Computed values

## amorphous SiO2 with OSiMe3 and OH coverages of 2.1 and 2.1 nm⁻² respectively, one impact of a neutral 25 eV Ar atom, θ = 0°, aim point 0.1 Å from the topmost Si atom, impact parameters 1.55 Å to H at 1.8 Å above the top and 1.67 Å to H at 1.9 Å above the top, T = 0 K, depth positive below the host's topmost atom and negative above
r2SCAN molecular dynamics results
remark: one trajectory, not a mean; a learned potential made the glass
distance from the projectile to its nearest atom (at 1.2 fs): 2.96 Å
distance from the projectile to its nearest atom (at 7.1 fs): 2.44 Å
distance from the projectile to its nearest atom (at 13 fs): 2.04 Å
distance from the projectile to its nearest atom (at 19 fs): 1.96 Å
distance from the projectile to its nearest atom (at 26.7 fs): 1.76 Å
distance from the projectile to its nearest atom (at 31.1 fs): 1.57 Å

## Si(111):H (one H per top Si atom) after exchange of 7.8 H per nm² for F, one impact of a neutral 25 eV Ar atom, normal incidence, aim point 0.1 Å from the highest-lying Si, line–atom distances 0.10 Å (F, 1.6 Å above top) and 0.10 Å (Si, at top), 0 K slab, depth = distance below the highest host atom, negative when above
r2SCAN molecular dynamics results
remark: one trajectory, not a mean
distance from the projectile to its nearest atom (at 1.2 fs): 3.22 Å
distance from the projectile to its nearest atom (at 7.1 fs): 2.57 Å
distance from the projectile to its nearest atom (at 13 fs): 1.95 Å
distance from the projectile to its nearest atom (at 20.5 fs): 1.51 Å
distance from the projectile to its nearest atom (at 21.9 fs): 1.52 Å
distance from the projectile to its nearest atom (at 51.2 fs): 3.24 Å